Computed values

compound & case & theory & remark & r(Zn-O) [Å] & distance from Zn to its nearest bonded F neighbour [Å] & longest Zn–F bond length [Å] & minimum substrate–adsorbate bond length d(Zn–F) [Å] & largest Zn(surface)–F(adsorbate) bond distance [Å] \\
\hline
fluorinated wurtzite-phase ZnO(10-10) carrying 11.9 F/nm² & surface Zn atom (bonded to O and 2 F, and to 2 F of the adsorbate; 2.7 Å below the adsorbate-free surface's top heavy atom) beside reacted F2 (split into 2 × F (on Zn)), coverage 0.75 × 10¹⁴ cm⁻² & r²SCAN+rVV10 & the surface is metastable, as it has a lower form; other products may be lower & 1.95 & 1.96 & 2.01 & 2.00 & 2.06 \\